DFT results

| Compound | System | Method | Remark | Result |
|---|---|---|---|---|
| periclase (magnesia) | substitutional Sc on the Mg site paired with substitutional B on the Mg site (ScMg–BMg), charge-state-specific ground-state geometry | DD-r²SCAN | not checked against measurements | relaxation volume (charge 0) 10.6 Å³; slope of the formation energy with tensile biaxial strain in the (001) plane (charge 0, minimum over orientations) -212 meV/%; slope of the formation energy with tensile biaxial strain in the (001) plane (charge 0, maximum over orientations) -85 meV/%; slope of the formation energy with tensile strain under uniaxial stress along [110] (charge 0, minimum over orientations) -181 meV/%; slope of the formation energy with tensile strain under uniaxial stress along [110] (charge 0, maximum over orientations) 18 meV/% |
| aqueous-phase [CrO2(C4H5O6)(OH)] | tetrahedral, singlet, ligand bound by 1 alcohol O, protonated at alcohol O and carboxyl O ×2; ligand, in any protonation state: L-tartrate | B3LYP-D4/C-PCM with no outer waters | - | highest harmonic wavenumber 3792 cm-1 |
| A-type lanthana | substitutional Bi on the La site (BiLa), total spin moment of 0 μB in the 0 charge state and 1 μB in the -1 charge state, with a metastable structure in the 0 charge state | DFT-HSE06 | one charge is never the lowest (negative U); from an extrapolated curve; such values missed their lab check | relaxation energy (charge -1, from the geometry of charge 0) 1.53 eV; Huang Rhys factor (charge -1, from the geometry of charge 0) 63 |
| a-In-Zn-O (cation ratio In:Zn = 1:3) | Zn atom (bonded to 4 O; 3.10 Å from the defect) at interstitial H (charge -1; as H on metal; nearest metals Zn at 1.6 Å, In at 1.9 Å, Zn at 2.7 Å, Zn at 3.0 Å and Zn at 3.1 Å) | HSE06 on r²SCAN geometries | such values missed their lab check; a learned potential made the glass; usually not the lowest form at this charge; the sign means little, as η is near 1 | quadrupole coupling C_Q of ⁶⁷Zn -11.9 MHz |
| single Zn adatom at a close-packed step of fcc Co(100) | - | r²SCAN+rVV10 | this method missed its lab check on metal adatoms | adsorption energy at the step's foot, from the free atom (negative if bound) -2.308 eV |
| Ir(MeCp)(cod) adsorbed on Ir(211) precovered with 1.1 (MeCp) per nm² | 1.82 nm² cell, cod: 1,5-cyclooctadiene | RPBE//rev-vdW-DF2 | the same calculation in rev-vdW-DF2 missed its lab check on clean surfaces; an adsorbate's ring lies on the surface, and has nearly left its metal | adsorption energy (negative if bound) -0.30 eV |
| clean monoclinic HfO2(001) slab | surface Hf atom (bonded to 4 O, and to 2 Cl of the adsorbate; 0.8 Å below the adsorbate-free surface's top heavy atom) beside reacted TaCl5 (split into Cl4Ta (on Hf and O) and Cl (on Hf)), surface concentration Γ = 0.95 nm⁻² | r²SCAN on r²SCAN+rVV10 geometries | the surface is metastable, as it has a lower form; other products may be lower | Bader charge of Hf (ground state) 2.54 e; Bader charge of Hf (with the core hole, counting its charge) 2.65 e |
| CH2 on Al/Co-terminated CoAl(110) with 7.7 preadsorbed CH3 per nm² | supercell area of 0.91 nm² | optB88-vdW//rev-vdW-DF2 | the same calculation in rev-vdW-DF2 missed its lab check on clean surfaces | formation energy (against CH4(g) and H2(g)) 1.75 eV; change in adsorption energy from the clean surface (positive if weaker) 0.85 eV |
| a-Ga-Zn-O (cation ratio Ga:Zn = 5:1) | O atom (bonded to 2 Ga and 1 Zn; 3.21 Å from the defect) at an O vacancy (charge +2; the missing O was bonded to 3 Ga; nearest metals Ga at 1.7 Å, Ga at 2.4 Å, Ga at 2.7 Å, Ga at 2.9 Å and Ga at 3.2 Å) | DFT-r2SCAN | such values missed their lab check; a learned potential made the glass | quadrupole coupling C_Q of ¹⁷O 5.95 MHz; field-gradient asymmetry η 0.15 |
| hydroxylated anatase TiO2(001), with 4.7 terminal OH per nm² | C atom (in C6H18N3O3Ti; bonded to 3 H and N; one of 5 alike) of the adsorbed product of the step O-Ti(NMe2)3* + O3 → O-Ti(NMe2)2(NMeCH2-OOOH)* (earlier: Ti(NMe2)4 binds at O-H and loses NMe2 as HNMe2), coverage 0.78 per nm² | HSE06 ΔSCF on r²SCAN+rVV10 geometries | not checked against measurements; the real surface's full reconstruction is left out; the product may have lower forms | core-level C 1s binding-energy shift (relative to C bonded to 3 H and N in gaseous Ti(NMe2)4, a mean over 8 such atoms) 0.14 eV |
| reaction H2* → 2 H* on Ru/Si-terminated CsCl-type RuSi(110) precovered with 8.2 Cl per nm² | supercell area of 0.97 nm² | harmonic transition-state theory on optB88-vdW//rev-vdW-DF2 | the same calculation in rev-vdW-DF2 missed its lab check on clean surfaces' barriers; the surface itself rearranges; the layer rearranges into a lower form than its reference; the layer has a lower arrangement that the search missed; the search may have missed a lower arrangement of the layer | log10 of the backward rate constant in s⁻¹ (300 °C, per site at unit coverages) 10.5 |
| bare InP(110) | O atom (bonded to Ru, and to In of the surface; one of 2 alike) of intact adsorbed RuO4, coverage 0.68 per nm² | r²SCAN ΔSCF on r²SCAN+rVV10 geometries | not checked against measurements; partly dissociated, with a bond stretched by over 18%; at best metastable, as a reacted form is lower | initial-state part of the O 1s shift (relative to O bonded to Ru in gaseous RuO4) -1.79 eV |
| (001)-oriented ferroelectric PbZr0.5Ti0.5O3 film (P4mm) sandwiched between short-circuited rhodium-terminated RhAl(001) electrodes | 16 cation planes thick, ending in (Zr,Ti)O2 below and PbO above, ordered alloy, CsCl-type RhAl strained to fit the film, abrupt single-domain model, polarized away from the top interface | RPBE on r²SCAN+rVV10 geometries | not checked against measurements; the electrode is strained by up to 5.2%; a band edge is near the Fermi level in r2SCAN+rVV10, so carriers may spill into the film | out-of-plane electric field in the film (negative if it opposes the polarization) -4.9 MV/cm |
| a-In-Zn-O (cation ratio In:Zn = 2:1) | O atom (bonded to 4 In at 2.07 to 2.27 Å), non-defective cell, melt-quench realization 3 | LAK on r²SCAN geometries | such values missed their lab check; a learned potential made the glass | quadrupole coupling C_Q of ¹⁷O -2.33 MHz |
| a-Ga-Zn-O (cation ratio Ga:Zn = 2:1) | O atom (neighbours Ga at 1.81 Å (which has 4 O), Ga at 1.87 Å (4 O), Zn at 2.05 Å (5 O); 3.09 Å from the defect) at an O vacancy holding one H (charge +1; as H on metal; the missing O was bonded to 3 Ga; nearest metals Ga at 1.7 Å, Ga at 2.1 Å, Ga at 3.0 Å, Ga at 3.0 Å and Zn at 3.1 Å) | r²SCAN ΔSCF | not checked against measurements; a learned potential made the glass; without the cell's charged background, about 0.2 eV higher per unit of positive charge | core-level O 1s binding-energy shift (relative to its element's mean in the defect-free film) 0.74 eV |
| reaction MoH2Cp2* + H* → MoHCp2* + H2* on Si-terminated tetragonal MoSi2(112) precovered with 7.3 H per nm² | supercell area of 1.65 nm² | harmonic transition-state theory on rev-vdW-DF2 | this method missed its lab check on clean surfaces' barriers; the surface itself rearranges; may be too fast, as any rise to the separated fragments isn't counted | log10 of the forward rate constant in s⁻¹ (200 °C, per site at unit coverages) 1.9; log10 of the forward rate constant in s⁻¹ (300 °C, per site at unit coverages) 3.8; log10 of the forward rate constant in s⁻¹ (400 °C, per site at unit coverages) 5.1 |
| the reaction Ni(dmap)2* → Ni(CH3N(CH3)CHCH(CH3)O)(dmap)* + H* on Ni/Si-terminated NiSi(111) precovered with 3.9 I per nm² | 1.54 nm² cell, dmap: 1-dimethylamino-2-propoxide | harmonic transition-state theory on RPBE//rev-vdW-DF2 | the barrier may be far too high, as the path may not begin at the reactant's lowest pose; the layer rearranges into a higher form than its reference, and a lower one may exist; any barrier to entering the layer is left out; may be too fast, as any rise to the separated fragments isn't counted | log10 of the reaction probability per collision from the gas (300 °C, if the layer doesn't block it) -21.8 |
| α-quartz SiO2(0001), geminal silanol density 9.7 nm⁻² | band of the antisymmetric deformation of CH3 bonded to Si (6 modes per cell) at the reacting site after the step O-H* + SiMe3(NMe2) → O-SiMe3* + HNMe2, 1.4 nm² surface cell | rev-vdW-DF2 | not checked against measurements; the product may have lower forms | infrared intensity (per cell, field normal to the surface) 7.4 km/mol |
| cation-codoped polar orthorhombic Hf0.5Zr0.5O2 containing Mg (6.25% of cation sites) and Ta (12.5% of cation sites) | zero stress, single Hf13Zr13Ta4Mg2O64 SQS, homogeneous polarization switching via the tetragonal phase | HSE06 on r²SCAN+rVV10 geometries | not checked against measurements; the tetragonal structure is distorted | switching barrier 49.4 meV per formula unit |
| amorphous phase of In-Ga-Zn-O with 4:1:1 cation stoichiometry | O atom (bonded to 4 In at 2.10 to 2.22 Å), non-defective cell, melt-quench realization 5 | r²SCAN with semicore states | such values missed their lab check; a learned potential made the glass | quadrupole coupling C_Q of ¹⁷O -1.81 MHz |
| reaction Sc(acac)3* → Sc(CH3C(O)CHC(CH2)O)(acac)2* + H* on Al/Sc-terminated Al3Sc(111) precovered with 1.5 acac per nm² | 2.03 nm² cell, acac: acetylacetonate | r²SCAN+rVV10//rev-vdW-DF2 | the same calculation in rev-vdW-DF2 missed its lab check on clean surfaces' barriers; the barrier may be too high, as the path starts above the reactants' lowest state; the layer rearranges into a higher form than its reference, and a lower one may exist; it binds differently on the clean surface | energy of the transition state less that on the clean surface, both relative to the gas 1.11 eV |
| α-aluminum oxide | substitutional Te on the O site (TeO), spin magnetic moments of 0 and 1 μB in charge states +2 and +1, respectively | r²SCAN + one-dimensional multiphonon theory with HSE06 coupling | such values missed their lab check badly, and real capture can be far faster | direct multiphonon capture cross-section at 300 K (hole capture at charge +1) 2.8e-23 cm² |
| 3C-gallium(III) phosphide | Ga self-interstitial (Ga(i)), spin magnetic moments of 0 and 1 μB in charge states +1 and 0, respectively | DD-r²SCAN | one charge is never the lowest (negative U); other motions may carry the capture; one vibration describes it poorly; from an extrapolated curve; such barriers missed their lab check, and real ones can be far lower | Marcus capture barrier (hole capture at charge 0) 0.41 eV |
| bare (111)-oriented Al | band of the antisymmetric Mo-O stretch of O bonded to Al and Mo (mixed with the Al-O stretch of O bonded to Al and Mo; one mode per cell) at the reacting site after the step MoO2Cl2 → MoO2Cl* + Cl*, 1.1 nm² surface cell | r²SCAN+rVV10 | such values missed their lab check in r2SCAN+rVV10; the product may have lower forms | harmonic wavenumber 655 cm-1 |